| Compound | System | Method | Remark | Result |
|---|---|---|---|---|
| interstitial H near the interface of HfO2 on In-terminated InP(001) | 1.5 Å into the InP from interface 2, the lower cation-terminated (001) face of InP against HfO2, bonded to 1 P at charge +1, bonded to 1 P at charge -1 | HISS | one site in one model; one charge is only metastable; the same calculation in HSE06 missed its lab check | energy of the +1/-1 transition level relative to the valence-band edge of InP 1.92 eV |
| near-interfacial In DB backed by one O and two P in the Al₂O₃/InP(001) heterostructure (In-terminated substrate) | 0.3 Å into the InP from interface 2, the lower cation-terminated (001) face of InP against Al2O3 | HISS | one site in one model; one charge is only metastable; the defect moves or rebonds away from this site; the same calculation in HSE06 failed its lab check on Si and SiC | energy of the +1/0 transition level relative to the valence-band edge of InP 1.91 eV; energy of the +1/-1 transition level relative to the valence-band edge of InP 1.91 eV |